Simulation summary

We ran r²SCAN on an O atom (bonded to 2 In and 1 Ga; 3.04 Å from the defect) at interstitial H (charge +1; as a hydroxyl; nearest metals In at 2.6 Å, In at 2.7 Å, In at 2.8 Å, Ga at 2.8 Å and Zn at 2.9 Å) in amorphous InGaZnO4 (cooled at 270 K/ps) (remark: such values missed their lab check; a learned potential made the glass; includes a lasting rearrangement of the glass) and found that its C_Q(¹⁷O) is 5.01 MHz and its η_Q is 0.73.